DFT results

O vacancy with added H and OH near the interface of SiO2 on Si(001) (model 3), 0.4 Å into the amorphous SiO2 from interface 1 by HISS (remark: one site in one model; a lower structure may be missing; its depth differs with its charge; not checked against measurements) → passivation reaction energy (negative if exothermic) exchanging atoms with H2 molecules and O2 molecules (Fermi level at mid-gap of Si) -4.15 eV, passivation reaction energy (negative if exothermic) from H2O (Fermi level at mid-gap of Si) -1.40 eV